Task: estimate the r²SCAN+rVV10 result for Pt(MeCp)Me3 adsorbed on bare Ge(100), with buckled dimers (p(2×2)) (0.78 intact molecules per nm²) (remark: partly dissociated, with a bond stretched by over 18%; at best metastable, as a reacted form is lower in r2SCAN+rVV10).
Answer: shortest bond from adsorbate Pt to surface Ge 2.62 Å, shortest bond from adsorbate C to surface Ge 2.06 Å, largest adsorption-induced change in Pt-C bond length 1.692 Å, largest change in C-C bond length on adsorption 0.070 Å and largest adsorption-induced change in C-H bond length 0.016 Å